Calculations on IrB2 [P63/mmc] with rev-vdW-DF2 (remark: doubtful: it includes the strain energy of another functional's geometry) yield a ΔEf of -0.03 eV atom⁻¹.
With PBEsol, we obtain for HgTlGaSnBr4 [Cm] a ΔEf of -0.69 eV atom⁻¹.
Calculations on NbV2C2 [R-3m] with PBEsol yield a mean atomic volume of 10.9 Å3/atom.
Calculations on Sn3Pt2S8Se2 [P3m1] (-1.5% uniaxial strain along [11-20]) with r2SCAN+D3(BJ) yield an elastic strain energy of 2.133 meV/atom and a tension-positive uniaxial stress of -2.094 GPa.